First-principles data

Q: What does PBEsol give for Au2HgScSi2 (#187) (biaxial ε_∥ = +3%, (0001) plane)?
A: The density of states within about 0.2 eV of the Fermi level is 0.308 states/eV per atom, the energy relative to the unstrained cell is 17.86 meV/atom and the mean in-plane stress, positive in tension is 5.283 GPa.

Task: estimate the vdW-DF-cx result for TiMoS3Se (P3m1).
Answer: density of states within about 0.2 eV of the Fermi level 0.352 states/eV per atom

Q: What does HSE06 give for AlCuNi (#44)?
A: The density of states within about 0.2 eV of the Fermi level is 0.309 states/eV per atom and the mean Fermi velocity is 8.735 10⁵ m/s.

Q: What does r2SCAN+rVV10 give for HfFe5 (F-43m) (at 5 GPa)?
A: The density of states within about 0.2 eV of the Fermi level is 0.370 states/eV per atom, the spin polarisation near the Fermi level is -31.44 % and the largest spin moment on one atom is 3.018 μB.

Task: estimate the rVV10 result for PtSe2 (R-3m) (at 2 GPa).
Answer: density of states within about 0.2 eV of the Fermi level 0.134 states/eV per atom

Task: estimate the r2SCAN result for GeSc2Se (#166).
Answer: density of states within about 0.2 eV of the Fermi level 0.160 states/eV per atom and mean Fermi velocity 5.575 10⁵ m/s

Q: What does r2SCAN give for Ti2RhPtAl2 (P-6m2)?
A: The density of states within about 0.2 eV of the Fermi level is 0.572 states/eV per atom.

Q: What does LDA give for CaGeO2S (P4mm)?
A: The density of states within about 0.2 eV of the Fermi level is 0.157 states/eV per atom.

Q: What does r2SCAN give for CuPdSn8 (C222)?
A: The density of states within about 0.2 eV of the Fermi level is 0.374 states/eV per atom.

Q: What does HISS give for Fe2TaZr (#123)?
A: The density of states within about 0.2 eV of the Fermi level is 0.510 states/eV per atom and the largest spin moment on one atom is 3.118 μB.

Q: What does LAK give for InPd2Zn (#225)?
A: The density of states within about 0.2 eV of the Fermi level is 0.355 states/eV per atom and the mean Fermi velocity is 10.38 10⁵ m/s.

Q: What does PBEsol give for Cd2Sn2SeTe3 (R3m)?
A: The density of states within about 0.2 eV of the Fermi level is 0.149 states/eV per atom.

Q: What does r2SCAN give for C3Hf4O (#65)?
A: The density of states within about 0.2 eV of the Fermi level is 0.207 states/eV per atom.

Q: What does optB88-vdW give for AlPtS2 (#166)?
A: The density of states within about 0.2 eV of the Fermi level is 0.477 states/eV per atom and the mean Fermi velocity is 4.110 10⁵ m/s.

Q: What does HSE06+D3(BJ) give for 1T-NbSe2 (P-3m1) (+5.4% shear strain between [11-20] and [0001])?
A: The density of states within about 0.2 eV of the Fermi level is 0.419 states/eV per atom, the mean Fermi velocity is 6.428 10⁵ m/s, the energy relative to the unstrained cell is 6.033 meV/atom and the shear stress is 1.723 GPa.

Q: What does LDA give for InMgRu (#47)?
A: The density of states within about 0.2 eV of the Fermi level is 0.664 states/eV per atom and the mean Fermi velocity is 4.305 10⁵ m/s.

Task: estimate the r2SCAN+D3(BJ)-ATM result for AlHfPdPt (#216).
Answer: density of states within about 0.2 eV of the Fermi level 0.504 states/eV per atom and mean Fermi velocity 5.327 10⁵ m/s

Q: What does revTPSS give for Se6SnTaTi (#156)?
A: The density of states within about 0.2 eV of the Fermi level is 0.344 states/eV per atom.

Q: What does vdW-DF-cx give for Heusler Co2GeTi (biaxial ε_∥ = -1%, (110) plane)?
A: The density of states within about 0.2 eV of the Fermi level is 0.722 states/eV per atom, the mean Fermi velocity is 1.951 10⁵ m/s, the spin polarisation near the Fermi level is -12.61 % and the largest spin moment on one atom is 0.826 μB.

Task: estimate the rVV10 result for Hf2S3Se3V (#146).
Answer: density of states within about 0.2 eV of the Fermi level 0.524 states/eV per atom, spin polarisation near the Fermi level 87.04 % and largest spin moment on one atom 1.212 μB

Q: What does optB88-vdW give for AlB3Sb3As (Pm)?
A: The density of states within about 0.2 eV of the Fermi level is 0.060 states/eV per atom.

Task: estimate the r2SCAN+rVV10 result for HfSnSe2Te2 (P-3m1).
Answer: density of states within about 0.2 eV of the Fermi level 0.235 states/eV per atom

Task: estimate the HSEsol result for Co3CuNb2 (#166) (remark: doubtful: the cells may be in different spin or electronic states, so their differences needn't come from the stated change).
Answer: density of states within about 0.2 eV of the Fermi level 0.594 states/eV per atom

Task: estimate the HSE03 result for CGeTi2 MAX phase (#194) (biaxial ε_∥ = +0.5%, (10-10) plane).
Answer: density of states within about 0.2 eV of the Fermi level 0.314 states/eV per atom, energy relative to the unstrained cell 0.796 meV/atom and mean in-plane stress, positive in tension 1.922 GPa

Task: estimate the HSE06 result for AgCuSb (#216).
Answer: density of states within about 0.2 eV of the Fermi level 0.296 states/eV per atom, mean Fermi velocity 11.45 10⁵ m/s, shear modulus (Hill average) 20.58 GPa, Young's modulus (Hill average) 56.90 GPa, elastic constant C11 100.5 GPa and elastic constant C12 70.98 GPa

Task: estimate the HISS result for Al4NiTi (#38).
Answer: density of states within about 0.2 eV of the Fermi level 0.351 states/eV per atom

Q: What does WC give for Ge2W (#139) (+1.5% [100] uniaxial strain)?
A: The density of states within about 0.2 eV of the Fermi level is 0.277 states/eV per atom and the mean Fermi velocity is 4.436 10⁵ m/s.

Q: What does revTPSS give for Sc2IrCu (Fm-3m) (+1.6% biaxial strain in the (110) plane)?
A: The density of states within about 0.2 eV of the Fermi level is 0.603 states/eV per atom and the mean Fermi velocity is 4.790 10⁵ m/s.

Task: estimate the LDA result for PdV5 (#65).
Answer: density of states within about 0.2 eV of the Fermi level 0.927 states/eV per atom

Q: What does PBEsol give for AlNi (#59)?
A: The density of states within about 0.2 eV of the Fermi level is 0.601 states/eV per atom and the mean Fermi velocity is 4.683 10⁵ m/s.

Task: estimate the r2SCAN result for Al2W (#63).
Answer: density of states within about 0.2 eV of the Fermi level 0.240 states/eV per atom

Q: What does LDA give for AgAuNi2 (#225) (in the Ni2AuSn lattice)?
A: The density of states within about 0.2 eV of the Fermi level is 1.510 states/eV per atom, the mean Fermi velocity is 1.762 10⁵ m/s, the spin polarisation near the Fermi level is -40.08 % and the largest spin moment on one atom is 0.189 μB.